DFT results

- Tl$_2$Ga$_2$SeTe$_3$ [Cmcm]: DFT-PBEsol total-energy difference E − E(ordered Fmm2) -1.611 meV per atom
- Cs$_2$AgInBr$_3$Cl$_3$ [Cmmm]: DFT-PBE (remark: doubtful: it includes the strain energy of another functional's geometry) total-energy difference E − E(ordered Fmm2) 32.76 meV per atom
- Na$_4$Mg$_2$SeS$_3$ [Amm2]: LAK (remark: doubtful: it includes the strain energy of another functional's geometry) total-energy difference E − E(ordered Fmm2) 1.931 meV per atom
- Ga$_2$Al$_2$PN$_3$ [Amm2], ordered Amm2 structure: DFT (LDA) (remark: doubtful: it includes the strain energy of another functional's geometry) total-energy difference E − E(ordered Fmm2) 71.10 meV per atom